Calculated properties

Task: estimate the LAK ΔSCF on r²SCAN geometries result for a Mo atom (bonded to 1 O at 2.21 Å, 9 Mo at 2.59 to 3.25 Å and 1 Al at 2.75 Å; bonded to the added Al; in the electrode's outer plane) at Al on Mo's site (1.0 Å outside the electrode's outer plane) in a stack of amorphous Al2O3 sandwiched between Mo(110) electrodes with 6.2 additional O atoms/nm² (remark: atoms' shifts narrowly missed their lab check; one small model of the interface; the stack has a lower, rebuilt form).
Answer: Mo 3d core-level shift relative to the same atom in the defect-free structure -0.28 eV